First-principles data

perovskite-type YRh3B [Pm-3m] (+4.5% biaxial strain in the (110) plane) was studied in SCAN, where its density of states N(E) averaged over approximately EF ± 0.2 eV equals 0.692 states/eV per atom. Hf2RuNiSi2 [R-3m] (pressurized to 1.5 GPa) was studied in DFT (LDA), where its density of states N(E) averaged over approximately EF ± 0.2 eV equals 0.288 states/eV per atom. Within PBE+D3, Ga2NAs [P3m1] is found to have a density of states N(E) averaged over approximately EF ± 0.2 eV of 0.138 states/eV per atom. Within DFT-PBE, TiMoCoPt [F-43m] (remark: not the ground state) is found to have a density of states N(E) averaged over approximately EF ± 0.2 eV of 1.217 states/eV per atom, a Fermi-surface average of vF of 1.991 10⁵ m/s, a spin polarisation in the vicinity of the Fermi level of 32.09 %, a largest on-site spin moment of 0.410 μB, a Drude plasma energy ħω_p averaged over directions of 3.884 eV and an orientation-averaged ρλ product of 9.400 10⁻¹⁶ Ω m². Within BLYP, LuGa3 [Pm-3m] (+4.5% uniaxial strain along [111]) is found to have a density of states N(E) averaged over approximately EF ± 0.2 eV of 0.399 states/eV per atom, a Fermi-surface average of vF of 7.366 10⁵ m/s, a strain-induced change in total energy of 7.012 meV per atom and a σ (uniaxial, tension positive) of 2.129 GPa. Within DFT-r2SCAN, Au2CdSnO4 [P4mm] is found to have a density of states N(E) averaged over approximately EF ± 0.2 eV of 0.221 states/eV per atom. Tl2SbBr [P-6m2] was studied in r2SCAN+rVV10, where its density of states N(E) averaged over approximately EF ± 0.2 eV equals 0.221 states/eV per atom. PtPdSi2 [Pmc2_1] was studied in revPBE, where its density of states N(E) averaged over approximately EF ± 0.2 eV equals 0.252 states/eV per atom. Within DFT-PBE, a sheet of HfZrTaS6 is found to have a density of states N(E) averaged over approximately EF ± 0.2 eV of 0.329 states/eV per atom. Within DFT-PBEsol, Li2TlAl [Fm-3m] is found to have a density of states N(E) averaged over approximately EF ± 0.2 eV of 0.297 states/eV per atom. Within DFT-r2SCAN, ScSb [Fm-3m] (on the lattice of ScAs) is found to have a density of states N(E) averaged over approximately EF ± 0.2 eV of 0.148 states/eV per atom. PbTaO3Se [Amm2] was studied in DFT-PBE, where its density of states N(E) averaged over approximately EF ± 0.2 eV equals 0.513 states/eV per atom.